DFT results

Task: estimate the r²SCAN+U shifted to the HSE06 gap result for TlCoF4 (space group C2/c).
Answer: onset of direct absorption at 1 per μm 2.77 eV, calculated onset above band gap 0.02 eV, onset of direct absorption at 10 per μm 2.87 eV, direct absorption at 589 nm 0.00 per μm and efficiency of an ideal solar cell 0.5 μm thick by direct absorption 7.5 %

Q: What does r²SCAN give for VWCr14 (space group Cmmm)?
A: The nearest neighbours (Cr–Cr) is 2.55 Å, the nearest neighbours (V–Cr) is 2.57 Å and the nearest neighbours (W–Cr) is 2.57 Å.

Q: What does r²SCAN give for La12Co5Sb (space group Immm)?
A: The states at Fermi level with spin-orbit coupling is 0.80 per eV per atom.

Task: estimate the r²SCAN result for Rb4Y3InO8 (space group R-3m).
Answer: hole mass (in the ab plane) 2.5 m_e and hole mass (along c) 3.9 m_e